DFT results

LDA run on W10CuAg (No. 71) (remark: doubtful: it includes the strain energy of another functional's geometry) finished: energy relative to the composition-weighted average of W5Ag and W5Cu in their Cmmm forms = 0.122 meV atom⁻¹